Computed values

1. SiO2(101) (α-cristobalite) with 4.9 F nm⁻², ligand transfer F* + Al(C2H5)3 → C2H5* + AlF(C2H5)2, which hands C2H5 to a top Si atom (originally bonded to 3 O and 1 F), 1.63 nm² surface cell: RPBE//r2SCAN+rVV10 (remark: not checked against measurements) adsorption energy before reaction (negative if bound) 0.37 eV, energy of reaction between the separated reactants and the separated products -0.77 eV, reaction energy before product desorption, relative to the separated reactants -0.18 eV, desorption energy (E_des) of the gas-phase product -0.59 eV